DFT results

formula; case; functional; remark; result
cubic In2O3 (space group Ia-3) in which Mo replaces 1.56% of the In atoms (4.8×10²⁰ cm⁻³); ordered array of neutral impurities, 6 nearest-neighbor O, pure host's r2SCAN lattice, local symmetry -3, spin-orbit coupling neglected; LAK on r2SCAN geometries; "the same calculation in HSE06 missed its lab check; another form is close in energy, and other methods may prefer it; dopant states pin the Fermi level, so the carrier count is an estimate"; "Fermi level position above the VBM 2.368 eV; increase in the optical absorption threshold energy 0.448 eV"
cubic In2O3 (space group Ia-3) in which Cl replaces 1.04% of the O atoms (4.8×10²⁰ cm⁻³); periodic dopants in charge state q = 0, undoped lattice parameters from r2SCAN, w/o SOC; TASK on r2SCAN geometries; the same calculation in HSE06 missed its lab check; "Fermi level position above the VBM 3.409 eV; increase in the optical absorption threshold energy 0.753 eV; optical effective mass of the conduction electrons 0.346 m_0; intraband plasma frequency 1.38 eV"
α-Ga2O3 (R-3c) doped with Ta on 1.56% of the Ga sites (6.5×10²⁰ cm⁻³); neutral-dopant supercell, cell held at the pristine r2SCAN lattice, point symmetry 1 at the site, spin-orbit coupling omitted; r2SCAN; "the same calculation in HSE06 missed its lab check; another form is close in energy, and other methods may prefer it"; "Fermi level position above the VBM 4.426 eV; optical effective mass of the conduction electrons 0.382 m_0; intraband plasma frequency 1.53 eV"
heavily tellurium-doped BP (F-43m, 2.7×10²¹ dopant atoms/cm³ on 6.25% of the phosphorus sites); periodic dopants in charge state q = 0, undoped lattice parameters from r2SCAN, w/o SOC; LAK on r2SCAN geometries; the same calculation in HSE06 missed its lab check; "Fermi level position above the VBM 2.123 eV; optical effective mass of the conduction electrons 0.452 m_0; intraband plasma frequency 2.86 eV"
Mo-doped ZnO (P63mc, 6.25% of Zn sites substituted, 2.6×10²¹ cm⁻³); neutral dopant superlattice, lattice fixed at the undoped r2SCAN value, C_s site, without SOC; TASK on r2SCAN geometries; "the same calculation in HSE06 missed its lab check; another form is close in energy, and other methods may prefer it; the band is ill-defined, so it's taken as rigid; the Fermi level is uncertain; dopant states pin the Fermi level, so the carrier count is an estimate"; "Fermi level position above the VBM 3.486 eV; increase in the optical absorption threshold energy 1.588 eV"